Calculated properties

* (010)-oriented Br5 Fr4 Rb1 surface (Immm), 10.9 Å thick film: optPBE-vdW E_vac − E_CBM 2.1 eV
* (10-11)-oriented As2 Ca2 Ra1 surface (P-3m1), 11.2 Å thick film: vdW-DF-cx E_vac − E_CBM 2.2 eV
* (100)-oriented Cs1 Nb1 Te4 Tl2 surface (I-42m), 8.2 Å thick film: r2SCAN meta-GGA E_vac − E_CBM 3.8 eV
* (100)-oriented Br5 Cs2 Mo1 O1 surface (I4mm), 7.5 Å thick film: HISS E_vac − E_CBM 3.9 eV
* MgCN2 (Pnma), (010) surface, 8.1 Å film: GGA-PBEsol E_vac − E_CBM 1.8 eV
* (001)-oriented ordered Ga0.4Al0.6N surface (I4/mmm), 10.3 Å thick film: HSE06 hybrid DFT E_vac − E_CBM 1.7 eV
* Sn2Ge3C (Imm2), (100) surface, 3.9 Å film: HSE06 hybrid DFT E_vac − E_CBM 3.9 eV
* Se6 Ti2 Zr1, neutral Ti vacancy defect (Vac_Ti) in a sheet, 27-atom supercell: AM05 (remark: doubtful) E_vac − E_CBM 5.1 eV
* (10-10)-oriented As2 Li3 Y1 surface (P-3m1), 10.9 Å thick film: DFT-LDA E_vac − E_CBM 3.9 eV
* AgBr3 (R-3m), (11-20) surface, 4.2 Å film: HSE06 hybrid DFT E_vac − E_CBM 4.8 eV
* (010)-oriented Pb4 Se5 Sr1 surface (Immm), 9.2 Å thick film: HSEsol E_vac − E_CBM 3.3 eV
* Pb3S2Te (C2/c), (010) surface, 19.5 Å film: BLYP E_vac − E_CBM 4.0 eV
* (100)-oriented As1 Na1 O4 Zn1 surface (I-4), 12.8 Å thick film: DFT-LDA E_vac − E_CBM 4.5 eV
* Ga4NP2As (P3m1), (11-20) surface, 5.6 Å film: r2SCAN meta-GGA E_vac − E_CBM 4.3 eV
* CsLiCdO2 (P-1), (010) surface, 5.6 Å film: HSE06 hybrid DFT E_vac − E_CBM 1.7 eV
* CsYMnBr6 (P312), (11-20) surface, 7.0 Å film: HSE06 hybrid DFT E_vac − E_CBM 2.8 eV
* Br6 Cd1 Mn2, Se-on-Br substitution (Se_Br) in a sheet, 1/24 substitution: HSE06 hybrid DFT E_vac − E_CBM 6.0 eV
* (010)-oriented O5 Sr2 Zn3 surface (Immm), 4.2 Å thick film: r2SCAN+D3(BJ) E_vac − E_CBM 2.7 eV
* (010)-oriented Ag1 Hg2 In1 S4 surface (Cm), 10.3 Å thick film: MS-PBEl E_vac − E_CBM 4.5 eV
* Mn1 O4 Pd1, F-on-O substitution (F_O) (next to 2 Mn and 1 Pd) in a sheet, 1/24 substitution: HSEsol (remark: not the ground state) E_vac − E_CBM 6.2 eV
* (11-20)-oriented Pd2 Se6 Te1 surface (P-31m), 13.4 Å thick film: optPBE-vdW E_vac − E_CBM 5.1 eV
* Al1 Na1 P2 Se6, two-dimensional (2D) nanosheet: HISS E_vac − E_CBM 3.6 eV
* (110)-oriented In3 N1 P2 surface (Cmc21), 7.7 Å thick film: HISS E_vac − E_CBM 3.9 eV
* Ca2 Hg1 I4 (R-3m), two-dimensional (2D) nanosheet, 2-layer: HISS+SOC E_vac − E_CBM 2.4 eV
* (100)-oriented tetragonal CsSrCl3 surface, 3.9 Å thick film: HSE12s E_vac − E_CBM 1.9 eV
* NiAs-type MgTe (P63/mmc), (11-20) surface, 10.5 Å film: DFT-LDA E_vac − E_CBM 4.5 eV
* (100)-oriented Al2 B1 P3 surface (Imm2), 3.6 Å thick film: GGA-PBEsol E_vac − E_CBM 4.0 eV
* GdVO4, (100) film, about 7 Å thick: r2SCAN meta-GGA E_vac − E_CBM 4.1 eV
* CaNb2O6 (C2/m), (010) surface, 7.6 Å film: DFT-LDA E_vac − E_CBM 3.4 eV
* (100)-oriented ordered Si0.5Sn0.5 surface (Pmna), 4.2-Å-thick slab passivated with hydrogen: DFT-LDA E_vac − E_CBM 3.3 eV
* InAlS2 (Ima2), (010) surface, 9.0 Å film: HISS E_vac − E_CBM 2.9 eV
* (001)-oriented Ag2 Sr1 Te2 surface (C2/c), 10.1 Å thick film: r2SCAN meta-GGA E_vac − E_CBM 3.0 eV